[r2SCAN+rVV10] hydroxylated (101) face of α-cristobalite SiO2 with 4.9 OH nm⁻² present as single silanols, band of the O-H stretch of weakly hydrogen-bonded OH bonded to Si (one mode per cell) at the reacting site before the step O-HfCl3* + H2 → O-HfHCl2* + HCl (earlier: HfCl4 binds at O-H and loses Cl as HCl), 1.6 nm² cell (remark: such values missed their lab check in r2SCAN+rVV10; rough for a hydrogen-bonded group): anharmonic frequency (Morse estimate) = 3585 cm-1
[r²SCAN] Mn on the Si sublattice at the Σ3 (112)[1-10] symmetric tilt GB of CaF2-type CoSi2, most stable site, one solute atom per 1.04 nm²: closest Mn-Si separation at the solute atom = 2.40 Å, closest Mn-Co separation at the solute atom = 2.41 Å, Bader charge of the Mn solute = 0.66 e, on-site moment of the Mn solute by Hirshfeld population analysis = 3.24 μB, atomic volume of the Mn solute (Voronoi) = 13.4 Å^3
[HSE06 at r2SCAN's lattice] GaN, complex formed by F in an interstitial position and a Cd atom occupying a Ga lattice site (F_{i}–Cd_{Ga}), charge -1, C1 but nearly Cs symmetry, local vibrational mode: the highest of 8, mostly of atoms other than the defect's F: harmonic vibrational wavenumber = 845 cm-1
[r2SCAN + defect scattering theory] Al2Lu (space group Fd-3m, No. 227), complex formed by a missing Al atom and N in an interstitial position (v_{Al}–N_{i}) (remark: not checked against measurements): residual resistivity increase per at.% of defects, dilute limit = 46.0 μΩ cm per at.%